With r²SCAN, we obtain for tetragonal Ga2Sc3N5 in I-4m2, No. 119 (on the lattice of In3Ga2N5) a ⟨dNN⟩ of 2.069 Å and a mean bond length between the Sc site and its 4 nearest neighbours of 2.124 Å.
With r²SCAN, we obtain for D019 SnV3 (-1.5% biaxial strain in the (0001) plane, other dimensions held) a ⟨dNN⟩ of 2.578 Å, a shortest bond length from Sn to its first coordination sphere of 2.771 Å and a maximum first-shell Sn–neighbour separation r_max of 2.849 Å.
With r²SCAN, we obtain for anosovite-type Ta3N5 (+6.75% shear strain between [001] and [010]) a ⟨dNN⟩ of 1.989 Å, a shortest bond length from Ta to its first coordination sphere of 1.943 Å and a maximum first-shell Ta–neighbour separation r_max of 2.306 Å.
With PBEsol, we obtain for orthorhombic Ga2Ba3Ge2 in Immm, No. 71 (on the lattice of Ba3Al2Ge2) a ⟨dNN⟩ of 2.937 Å and a mean bond length between the Ga site and its 3 nearest neighbours of 2.546 Å.
Calculations on tetragonal Ti3Ba4Se10 in I4/mmm, No. 139 (on the lattice of Ba4Zr3Se10) with r²SCAN yield a ⟨dNN⟩ of 2.784 Å and a mean bond length between the Ti site and its 6 nearest neighbours of 2.615 Å.
With r²SCAN, we obtain for tetragonal Ni5ZrSc4 in P4/mmm, No. 123 (+3% shear strain between [001] and [100]) a ⟨dNN⟩ of 2.697 Å, a shortest bond length from Zr to its first coordination sphere of 2.679 Å and a maximum first-shell Zr–neighbour separation r_max of 2.729 Å.
With HSE06, we obtain for monoclinic HfCu2SSe2 in C2/m, No. 12 (+2.4% uniaxial strain along [010], other dimensions held) a ⟨dNN⟩ of 2.412 Å, a shortest bond length from Se to its first coordination sphere of 2.416 Å and a maximum first-shell Se–neighbour separation r_max of 2.864 Å.
With r²SCAN, we obtain for tetragonal NiTa7 in I4/mmm, No. 139 (on the lattice of V7Ni) a ⟨dNN⟩ of 2.543 Å and a mean bond length between the Ta site and its 8 nearest neighbours of 2.560 Å.
Calculations on cubic SnCuZr6 in Pm-3, No. 200 (+2% uniaxial strain along [111], other dimensions held) with r²SCAN yield a ⟨dNN⟩ of 2.816 Å, a shortest bond length from Sn to its first coordination sphere of 3.118 Å and a maximum first-shell Sn–neighbour separation r_max of 3.144 Å.
Calculations on cubic CeN in Fm-3m, No. 225 (+1% biaxial strain in the (111) plane, other dimensions held) with r²SCAN yield a ⟨dNN⟩ of 2.535 Å, a shortest bond length from N to its first coordination sphere of 2.535 Å and a maximum first-shell N–neighbour separation r_max of 2.535 Å.
With r²SCAN, we obtain for orthorhombic Zn3MgCsAs3 in Pmm2, No. 25 (on the lattice of CsCdZn3As3) a ⟨dNN⟩ of 2.701 Å and a mean bond length between the Mg site and its 9 nearest neighbours of 2.873 Å.
Calculations on monoclinic AsOF in P21/c, No. 14 with rev-vdW-DF2 (remark: doubtful) yield a ⟨dNN⟩ of 1.816 Å and a cell length a of 5.024 Å.
With r2SCAN+rVV10, we obtain for trigonal ZnGeTe in P3m1, No. 156 (on the lattice of HgGeTe) (remark: doubtful) a ⟨dNN⟩ of 2.895 Å and a mean bond length between the Zn site and its 6 nearest neighbours of 3.073 Å.
Calculations on LuNi4Ga2Al in R-3m (+1% biaxial strain in the (10-10) plane, other dimensions held) with r²SCAN yield a ⟨dNN⟩ of 2.431 Å, a shortest bond length from Ga to its first coordination sphere of 2.385 Å and a maximum first-shell Ga–neighbour separation r_max of 3.154 Å.
With HSE06, we obtain for w-AlN (+3% shear strain between [1-100] and [11-20]) a ⟨dNN⟩ of 1.881 Å, a shortest bond length from N to its first coordination sphere of 1.881 Å and a maximum first-shell N–neighbour separation r_max of 1.898 Å.
With r²SCAN, we obtain for trigonal Bi2HgAgSr2 in P3m1, No. 156 (+1.5% biaxial strain in the (0001) plane, other dimensions held) a ⟨dNN⟩ of 3.136 Å, a shortest bond length from Ag to its first coordination sphere of 2.882 Å and a maximum first-shell Ag–neighbour separation r_max of 2.886 Å.